DFT results

Within PBEsol, Ba2MnSe4 (Fmmm) (-2% uniaxial strain along [100]) (remark: not the ground state) is found to have a largest atomic spin magnetic moment of 2.917 μB, a strain energy of 1.874 meV/atom and a uniaxial stress (tension positive) of -1.272 GPa.

RuKO3 (P21/c) (+1% biaxial strain in the (001) plane) was studied in optPBE-vdW, where its largest atomic spin magnetic moment equals 0.612 μB.

Within BEEF-vdW, WCuO3F2 (P21/m) (at 16 GPa) is found to have a largest atomic spin magnetic moment of 0.683 μB.

Within PBEsol, Cr4GeC2As (P-6m2) (remark: doubtful: the cells may be in different spin or electronic states, so their differences needn't come from the stated change) is found to have a largest atomic spin magnetic moment of 0.448 μB.

VMoS2Se2 (R3m) (-0.8% biaxial strain in the (0001) plane) was studied in HSE06+D3(BJ), where its largest atomic spin magnetic moment equals 1.169 μB.

Mg7NiO8 (P4/mmm) was studied in HSE06, where its largest atomic spin magnetic moment equals 1.730 μB.

WUB4 (Cmmm) (+3% biaxial strain in the (001) plane) was studied in HSE06 (remark: doubtful), where its largest atomic spin magnetic moment equals 1.718 μB, its strain energy equals 29.14 meV/atom and its half-trace of the in-plane stress tensor (compression negative) equals 14.21 GPa.

Within HSE06, NiNa2Cl5 (I4mm) (remark: doubtful: it relaxed to a cell whose proportions differ from the given one's by over 8%) is found to have a largest atomic spin magnetic moment of 0.961 μB.